Relaxed structures from a DFT study of these cases:
- tricarbonyl(trimethylenemethane)ruthenium adsorbed on a full inhibitor layer of phenol (bound by phenol → C6H5O* + ½ H2; 2.5 per nm²) on bare Ru(0001)
- the reaction Ru(tmm)(CO)3 → Ru(tmm)(CO)2* + CO* (Ru(tmm)(CO)3 = tricarbonyl(trimethylenemethane)ruthenium) at a full inhibitor layer of phenol (bound by phenol → C6H5O* + ½ H2; 2.5 per nm²) on bare Ru(0001)
- the reaction [C6H5O]* + Ru(tmm)(CO)3 → [C6H5O]Ru(tmm)(CO)2* + CO (Ru(tmm)(CO)3 = tricarbonyl(trimethylenemethane)ruthenium) at a full inhibitor layer of phenol (bound by phenol → C6H5O* + ½ H2; 2.5 per nm²) on bare Ru(0001)
- the reaction Ru(tmm)(CO)3 → C7H5O3Ru* + H* (by C-H scission; Ru(tmm)(CO)3 = tricarbonyl(trimethylenemethane)ruthenium) at a full inhibitor layer of phenol (bound by phenol → C6H5O* + ½ H2; 2.5 per nm²) on bare Ru(0001)
- tricarbonyl(trimethylenemethane)ruthenium adsorbed on a full inhibitor layer of phenol (bound by phenol → C6H5O* + ½ H2; 2.5 per nm²), less one molecule per cell, on bare Ru(0001)
- the reaction Ru(tmm)(CO)3 → Ru(tmm)(CO)2* + CO* (Ru(tmm)(CO)3 = tricarbonyl(trimethylenemethane)ruthenium) at a full inhibitor layer of phenol (bound by phenol → C6H5O* + ½ H2; 2.5 per nm²), less one molecule per cell, on bare Ru(0001)

They can include metastable forms and reference structures, such as a clean host or a free molecule. Learned potentials proposed many of the starting structures, and made any amorphous part.

A slab (C25H21O6Ru101), relaxed in r2SCAN+rVV10 with the first 50 atoms held:
153
Lattice="13.485 0 0 -6.7425 11.6784 0 0 0 25" pbc="T T F"
Ru 0 1.557 6
Ru 2.697 1.557 6
Ru 5.394 1.557 6
Ru 8.091 1.557 6
Ru 10.788 1.557 6
Ru -1.349 3.893 6
Ru 1.348 3.893 6
Ru 4.045 3.893 6
Ru 6.742 3.893 6
Ru 9.439 3.893 6
Ru -2.697 6.229 6
Ru 0 6.229 6
Ru 2.697 6.229 6
Ru 5.394 6.229 6
Ru 8.091 6.229 6
Ru -4.046 8.564 6
Ru -1.349 8.564 6
Ru 1.348 8.564 6
Ru 4.045 8.564 6
Ru 6.742 8.564 6
Ru -5.394 10.9 6
Ru -2.697 10.9 6
Ru 0 10.9 6
Ru 2.697 10.9 6
Ru 5.394 10.9 6
Ru 1.348 0.779 8.126
Ru 4.045 0.779 8.126
Ru 6.742 0.779 8.126
Ru 9.439 0.779 8.126
Ru 12.136 0.779 8.126
Ru 0 3.114 8.126
Ru 2.697 3.114 8.126
Ru 5.394 3.114 8.126
Ru 8.091 3.114 8.126
Ru 10.788 3.114 8.126
Ru -1.349 5.45 8.126
Ru 1.348 5.45 8.126
Ru 4.045 5.45 8.126
Ru 6.742 5.45 8.126
Ru 9.439 5.45 8.126
Ru -2.697 7.786 8.126
Ru 0 7.786 8.126
Ru 2.697 7.786 8.126
Ru 5.394 7.786 8.126
Ru 8.091 7.786 8.126
Ru -4.046 10.121 8.126
Ru -1.349 10.121 8.126
Ru 1.348 10.121 8.126
Ru 4.045 10.121 8.126
Ru 6.742 10.121 8.126
Ru -0.01 1.548 10.196
Ru 5.392 1.557 10.224
Ru 10.803 1.553 10.243
Ru -1.348 3.897 10.23
Ru 1.367 3.889 10.248
Ru -2.678 6.228 10.23
Ru 0.008 6.225 10.246
Ru -4.045 8.573 10.238
Ru 1.344 8.572 10.244
Ru 4.041 8.556 10.22
Ru 5.407 10.883 10.241
Ru 2.679 1.564 10.255
Ru 8.099 1.558 10.257
Ru 4.047 3.893 10.266
Ru 6.752 3.894 10.262
Ru 9.445 3.888 10.258
Ru 2.702 6.229 10.267
Ru 5.397 6.222 10.279
Ru 8.093 6.228 10.25
Ru -1.351 8.569 10.258
Ru 6.745 8.559 10.251
Ru -5.387 10.919 10.271
Ru -2.694 10.907 10.266
Ru -0.003 10.904 10.26
Ru 2.694 10.896 10.253
Ru 12.156 0.742 12.316
Ru 4.024 0.78 12.33
Ru 6.783 0.774 12.314
Ru 9.45 0.777 12.306
Ru 2.692 3.107 12.294
Ru 5.406 3.108 12.312
Ru 8.102 3.096 12.283
Ru 10.825 3.111 12.346
Ru 0.02 3.163 12.338
Ru -1.332 5.448 12.293
Ru 1.334 5.449 12.296
Ru 4.04 5.433 12.334
Ru 6.781 5.449 12.35
Ru 9.502 5.398 12.337
Ru -2.678 7.797 12.333
Ru -0.007 7.783 12.263
Ru 2.629 7.789 12.34
Ru 5.395 7.791 12.315
Ru 8.114 7.799 12.302
Ru -4.058 10.123 12.288
Ru -1.325 10.108 12.337
Ru 1.346 10.1 12.283
Ru 4.043 10.102 12.315
Ru 6.757 10.109 12.287
Ru 1.303 0.783 12.45
C 11.036 1.639 13.799
C 0.911 0.117 14.239
C 0.453 3.641 14.187
O 9.994 1.246 14.404
C 6.685 2.133 14.41
O 3.939 5.609 14.41
C -2.724 5.937 14.367
C 8.281 6.114 14.419
C 3.871 6.913 14.398
C 8.403 7.574 14.436
C 2.564 9.019 14.401
O -1.265 10.327 14.444
C -1.265 11.634 14.415
C 4.221 0.682 14.472
C 6.724 0.697 14.456
C 4.231 2.119 14.451
C 5.454 2.864 14.474
C 9.477 5.309 14.486
O 7.116 5.525 14.45
C -2.585 7.373 14.47
C 2.594 7.586 14.474
C 5.093 7.695 14.452
C -3.761 8.164 14.46
C 5.022 9.124 14.486
C 3.773 9.807 14.469
Ru -0.42 1.821 14.611
H -1.847 5.325 14.608
H 3.317 2.642 14.738
H 7.602 2.666 14.671
H 1.622 9.511 14.663
H 7.606 0.198 14.843
H 5.454 3.885 14.839
O 0.927 4.571 14.786
H 1.744 7.019 14.838
H 5.942 7.158 14.85
H -3.676 9.201 14.777
H 5.903 9.679 14.795
H 3.709 10.82 14.844
H 3.374 0.153 14.889
H 9.389 4.294 14.858
H -1.664 7.797 14.853
H 7.616 8.137 14.924
O -5.533 10.919 15.003
H 11.254 0.449 16.321
C 12.331 0.56 16.325
H 11.009 2.844 16.265
C -1.397 2.942 16.27
H -0.992 3.938 16.4
C 0.791 1.97 16.487
H 6.184 11.348 16.481
H 1.429 1.109 16.646
H 1.242 2.947 16.614
C -0.613 1.824 16.687

A slab (C18H15O3Ru100), relaxed in r2SCAN+rVV10 with the first 50 atoms held:
136
Lattice="13.485 0 0 -6.7425 11.6784 0 0 0 22.5" pbc="T T F"
Ru 0 1.557 6
Ru 2.697 1.557 6
Ru 5.394 1.557 6
Ru 8.091 1.557 6
Ru 10.788 1.557 6
Ru -1.349 3.893 6
Ru 1.348 3.893 6
Ru 4.045 3.893 6
Ru 6.742 3.893 6
Ru 9.439 3.893 6
Ru -2.697 6.229 6
Ru 0 6.229 6
Ru 2.697 6.229 6
Ru 5.394 6.229 6
Ru 8.091 6.229 6
Ru -4.046 8.564 6
Ru -1.349 8.564 6
Ru 1.348 8.564 6
Ru 4.045 8.564 6
Ru 6.742 8.564 6
Ru -5.394 10.9 6
Ru -2.697 10.9 6
Ru 0 10.9 6
Ru 2.697 10.9 6
Ru 5.394 10.9 6
Ru 1.348 0.779 8.126
Ru 4.045 0.779 8.126
Ru 6.742 0.779 8.126
Ru 9.439 0.779 8.126
Ru 12.136 0.779 8.126
Ru 0 3.114 8.126
Ru 2.697 3.114 8.126
Ru 5.394 3.114 8.126
Ru 8.091 3.114 8.126
Ru 10.788 3.114 8.126
Ru -1.349 5.45 8.126
Ru 1.348 5.45 8.126
Ru 4.045 5.45 8.126
Ru 6.742 5.45 8.126
Ru 9.439 5.45 8.126
Ru -2.697 7.786 8.126
Ru 0 7.786 8.126
Ru 2.697 7.786 8.126
Ru 5.394 7.786 8.126
Ru 8.091 7.786 8.126
Ru -4.046 10.121 8.126
Ru -1.349 10.121 8.126
Ru 1.348 10.121 8.126
Ru 4.045 10.121 8.126
Ru 6.742 10.121 8.126
Ru 10.798 1.547 10.243
Ru 2.69 1.565 10.247
Ru 5.394 1.56 10.226
Ru -1.344 3.889 10.249
Ru -2.68 6.221 10.23
Ru -4.044 8.572 10.228
Ru 1.34 8.568 10.244
Ru 4.043 8.567 10.225
Ru 6.741 8.562 10.244
Ru 2.698 10.894 10.243
Ru -0.001 1.551 10.254
Ru 8.101 1.558 10.252
Ru 1.349 3.89 10.261
Ru 4.044 3.892 10.266
Ru 6.746 3.891 10.254
Ru 9.447 3.892 10.255
Ru 0.006 6.218 10.257
Ru 2.706 6.224 10.256
Ru 5.396 6.221 10.277
Ru 8.091 6.222 10.252
Ru -1.352 8.564 10.26
Ru -5.393 10.899 10.255
Ru -2.69 10.902 10.261
Ru -0.004 10.906 10.266
Ru 5.4 10.892 10.253
Ru 1.31 0.761 12.292
Ru 4.004 0.775 12.324
Ru 6.791 0.773 12.319
Ru 9.487 0.793 12.277
Ru 12.153 0.794 12.3
Ru 10.795 3.041 12.285
Ru 0.002 3.093 12.303
Ru 2.639 3.105 12.305
Ru 5.403 3.112 12.322
Ru 8.146 3.076 12.289
Ru -1.293 5.401 12.324
Ru 1.317 5.421 12.289
Ru 4.029 5.431 12.344
Ru 9.496 5.397 12.337
Ru -2.676 7.789 12.332
Ru -0.008 7.771 12.269
Ru 2.633 7.777 12.328
Ru 5.397 7.787 12.313
Ru 8.111 7.805 12.307
Ru -4.088 10.135 12.284
Ru -1.327 10.106 12.339
Ru 1.349 10.107 12.292
Ru 4.045 10.136 12.347
Ru 6.774 10.151 12.293
Ru 6.777 5.44 12.355
C 4.159 2.132 14.424
C 6.612 2.155 14.431
O 3.913 5.655 14.427
C -2.724 5.94 14.355
C 8.28 6.103 14.418
C 3.867 6.96 14.399
C 8.395 7.563 14.433
C 5.102 7.724 14.44
C 2.589 9.091 14.404
C -1.332 11.647 14.415
C 4.152 0.694 14.464
C 6.654 0.718 14.461
C 5.381 2.882 14.476
C 9.481 5.306 14.48
O 7.115 5.514 14.456
C -2.591 7.376 14.466
C 2.602 7.654 14.467
C -3.773 8.159 14.455
C 5.049 9.159 14.477
C 3.807 9.86 14.497
O -1.32 10.341 14.45
H -1.841 5.331 14.592
H 3.239 2.655 14.695
H 7.518 2.698 14.705
H 1.651 9.588 14.671
H 5.37 3.9 14.845
H 9.402 4.288 14.846
H 1.741 7.108 14.836
H -3.684 9.198 14.765
H 5.942 9.704 14.779
H 3.292 0.173 14.87
H 7.523 0.215 14.874
H 5.938 7.176 14.851
H -1.674 7.805 14.853
H 7.602 8.115 14.923
H 3.768 10.86 14.912

A slab (C25H21O6Ru101), relaxed in r2SCAN+rVV10 with the first 50 atoms held:
153
Lattice="13.485 0 0 -6.7425 11.6784 0 0 0 25" pbc="T T F"
Ru 0 1.557 6
Ru 2.697 1.557 6
Ru 5.394 1.557 6
Ru 8.091 1.557 6
Ru 10.788 1.557 6
Ru -1.349 3.893 6
Ru 1.348 3.893 6
Ru 4.045 3.893 6
Ru 6.742 3.893 6
Ru 9.439 3.893 6
Ru -2.697 6.229 6
Ru 0 6.229 6
Ru 2.697 6.229 6
Ru 5.394 6.229 6
Ru 8.091 6.229 6
Ru -4.046 8.564 6
Ru -1.349 8.564 6
Ru 1.348 8.564 6
Ru 4.045 8.564 6
Ru 6.742 8.564 6
Ru -5.394 10.9 6
Ru -2.697 10.9 6
Ru 0 10.9 6
Ru 2.697 10.9 6
Ru 5.394 10.9 6
Ru 1.348 0.779 8.126
Ru 4.045 0.779 8.126
Ru 6.742 0.779 8.126
Ru 9.439 0.779 8.126
Ru 12.136 0.779 8.126
Ru 0 3.114 8.126
Ru 2.697 3.114 8.126
Ru 5.394 3.114 8.126
Ru 8.091 3.114 8.126
Ru 10.788 3.114 8.126
Ru -1.349 5.45 8.126
Ru 1.348 5.45 8.126
Ru 4.045 5.45 8.126
Ru 6.742 5.45 8.126
Ru 9.439 5.45 8.126
Ru -2.697 7.786 8.126
Ru 0 7.786 8.126
Ru 2.697 7.786 8.126
Ru 5.394 7.786 8.126
Ru 8.091 7.786 8.126
Ru -4.046 10.121 8.126
Ru -1.349 10.121 8.126
Ru 1.348 10.121 8.126
Ru 4.045 10.121 8.126
Ru 6.742 10.121 8.126
Ru 10.795 1.543 10.233
Ru 0.001 1.562 10.2
Ru 5.397 1.556 10.223
Ru 9.441 3.875 10.224
Ru -2.669 6.232 10.234
Ru -0.006 6.215 10.233
Ru 2.707 6.228 10.248
Ru 8.075 6.238 10.23
Ru -4.042 8.57 10.25
Ru 1.352 8.567 10.25
Ru 4.043 8.557 10.226
Ru 6.748 8.558 10.248
Ru 8.097 1.549 10.256
Ru 2.689 1.566 10.252
Ru -1.343 3.9 10.262
Ru 1.343 3.889 10.277
Ru 4.043 3.895 10.265
Ru 6.749 3.891 10.254
Ru 5.393 6.219 10.279
Ru -1.346 8.575 10.253
Ru -5.391 10.908 10.257
Ru -2.693 10.9 10.273
Ru -0.004 10.902 10.266
Ru 2.693 10.894 10.256
Ru 5.401 10.883 10.251
Ru 9.46 5.397 12.239
Ru 4.038 0.784 12.314
Ru 6.795 0.773 12.321
Ru 9.471 0.787 12.305
Ru 12.127 0.755 12.308
Ru 2.695 3.108 12.305
Ru 5.394 3.106 12.315
Ru 8.116 3.089 12.269
Ru 10.772 3.103 12.26
Ru 4.04 5.419 12.332
Ru 6.8 5.44 12.345
Ru 1.318 5.485 12.318
Ru -2.666 7.809 12.333
Ru -0.013 7.785 12.258
Ru 2.639 7.771 12.343
Ru 5.413 7.783 12.327
Ru 8.14 7.768 12.298
Ru -4.081 10.124 12.312
Ru -1.329 10.114 12.345
Ru 1.337 10.088 12.287
Ru 4.036 10.093 12.323
Ru 6.745 10.109 12.292
Ru 1.333 0.821 12.369
Ru -1.394 5.456 12.413
Ru 0.006 3.144 12.455
C 0.464 4.282 13.923
C -5.675 11.49 14.05
C 11.372 1.159 14.1
C 6.77 2.118 14.402
C 4.317 2.169 14.449
C 9.725 5.157 14.39
O 7.343 5.444 14.4
O 3.983 5.542 14.418
C -2.4 5.706 14.443
C 8.546 5.988 14.363
C 3.937 6.844 14.41
C 8.69 7.444 14.397
C 2.638 8.956 14.422
O -1.26 10.344 14.445
C -1.231 11.651 14.412
C 4.272 0.73 14.452
C 6.774 0.683 14.462
O 10.213 1.202 14.507
C 5.554 2.88 14.473
C -2.291 7.151 14.489
C 2.661 7.527 14.48
C 5.168 7.612 14.467
C -3.439 7.98 14.469
C 5.102 9.038 14.488
C 3.853 9.733 14.479
O -5.09 10.517 14.522
Ru -0.198 1.294 14.612
H 7.697 2.635 14.664
H 3.415 2.712 14.735
H 9.577 4.136 14.736
H 1.704 9.454 14.695
H 5.583 3.9 14.837
H 6.034 7.077 14.838
H -1.364 7.589 14.85
H -3.312 9 14.809
H 5.985 9.593 14.795
H 3.416 0.218 14.868
H 7.642 0.161 14.851
H 1.814 6.96 14.852
H 7.926 7.989 14.946
H 3.801 10.716 14.924
O 0.706 4.738 14.994
H -1.679 5.145 15.032
C 1.25 1.795 16.248
H 1.567 2.831 16.238
C -1.044 2.472 16.327
H -0.737 3.509 16.296
H 2.019 1.043 16.379
C 12.992 0.142 16.496
H 11.392 2.268 16.508
H 6.972 11.021 16.616
C -0.074 1.491 16.683
H 5.213 11.566 16.689
